{"compound": "HfSiO4", "space_group": "I4_1/amd", "system": "(Si_Hf + Si_Hf) complex, charge +1, spin 1/2, about C1 symmetry, nucleus: Hf with 8 O at 1.98 to 2.35 Å, 2.35 Å from the atom with the most spin", "method": "r²SCAN on HSE06 geometries", "net spin on the atom (in its Voronoi cell) [electrons]": -0.009}
{"compound": "4H-SiC", "space_group": "P6_3mc", "system": "(Al_Si + Al_Si) complex, 4H polytype, charge 0, spin 1, on the quasi-cubic site of Si and the quasi-cubic site of Si, about Cs symmetry, nucleus: Si with 4 C at 1.84 to 1.89 Å, 1.84 Å from the atom with the most spin", "method": "HSE06", "remark": "the ground state is unsure; probably depends on the cell's size", "net spin on the atom (in its Voronoi cell) [electrons]": 0.004, "net s spin on the atom (in its PAW sphere) [electrons]": -0.003, "net p spin on the atom (in its PAW sphere) [electrons]": -0.002, "net d spin on the atom (in its PAW sphere) [electrons]": 0.011}